Calculated properties

## NbZn2 [P6/mmm]
HISS+SOC results
remark: without LO-TO splitting
highest optical phonon frequency at Γ: 266 cm^-1

## Sc3As2S [Immm]
PET-MAD-S 1.6 (machine-learned potential) results
remark: without LO-TO splitting
highest optical phonon frequency at Γ: 264 cm^-1

## InAlSe3 [Cc]
HSE06 results
remark: without LO-TO splitting
highest optical phonon frequency at Γ: 408 cm^-1

## kesterite MgCu2SnSe4
PBEsol results
remark: without LO-TO splitting
highest optical phonon frequency at Γ: 281 cm^-1

## NaGaO2 [R-3m], +2% biaxial strain in the (0001) plane
PET-OMat-S (machine-learned potential) results
remark: without LO-TO splitting
highest optical phonon frequency at Γ: 519 cm^-1

## Ca2SnTe3 [Immm], uniaxially strained by +1% along [010]
PBEsol results
remark: without LO-TO splitting
highest optical phonon frequency at Γ: 180 cm^-1

## TaW4 [R-3m], +2% biaxial strain in the (11-20) plane, other dimensions held
PBEsol results
remark: without LO-TO splitting
highest optical phonon frequency at Γ: 191 cm^-1

## germanium ditelluride [Fdd2], (001)-plane biaxial strain: -3%
PBEsol results
remark: without LO-TO splitting
highest optical phonon frequency at Γ: 257 cm^-1

## CaMgLaAg [F-43m]
PBEsol results
remark: without LO-TO splitting
highest optical phonon frequency at Γ: 210 cm^-1

## Rb2PdAsP [P21/m], ε_biax = +2.4% in the (001) plane, all other strains zero
PBEsol results
remark: without LO-TO splitting
highest optical phonon frequency at Γ: 397 cm^-1

## η-Ti3N2, at 20 gigapascals
HSE12 results
remark: without LO-TO splitting
highest optical phonon frequency at Γ: 650 cm^-1

## GeHfO3 [R3m]
PET-OMAD-S (machine-learned potential) results
remark: without LO-TO splitting
highest optical phonon frequency at Γ: 641 cm^-1

## Ti3NbN4 [Pmm2]
PBEsol results
remark: without LO-TO splitting
highest optical phonon frequency at Γ: 647 cm^-1

## WAlO4 [C2/m], ε_biax = +1% in the (010) plane, all other strains zero
r2SCAN results
remark: without LO-TO splitting
highest optical phonon frequency at Γ: 867 cm^-1

## Zn5S2SeTe2 [Cm], (001)-plane biaxial strain: -1%
HSE06 results
remark: without LO-TO splitting
highest optical phonon frequency at Γ: 307 cm^-1

## Al4P2AsSb [P-4m2]
PET-OMat-S (machine-learned potential) results
remark: without LO-TO splitting
highest optical phonon frequency at Γ: 419 cm^-1